Formula  Case  Theory  Remark  Result
Hf at the Σ11 (113)[1-10] symmetric tilt grain boundary in fcc Ir  substituting for Ir 2.3 Å from the boundary plane, one solute atom per 0.86 nm²  r2SCAN meta-GGA  this method missed its lab check  segregation energy ΔE_seg from a bulk Ir substitutional site (negative if bound) -0.04 eV
Ir(111)/double-layer graphene coincidence interface containing Cu  1 solute per 0.83 nm², 13:16 surface-cell coincidence, twist 13.9°, graphene strain -0.5% and -0.5%  r2SCAN+rVV10  not checked against measurements; an idealized interface, with no sites tried inside the graphene  lowest segregation energy, referenced to a substitutional site in bulk Ir (negative values favour segregation) -0.37 eV
W segregated to the Ir(111)/Ru(0001) coherent interface  Ir site, d = 1.1 Å from interface, 0.77 nm²/solute atom, surface cells 1:1, twist θ = 0°, ε(Ru) = 0.5% and 0.5%  r2SCAN meta-GGA  not checked against measurements; an idealized interface, with no sites tried inside the Ru  segregation energy ΔE_seg from a bulk Ir substitutional site (negative if bound) 0.43 eV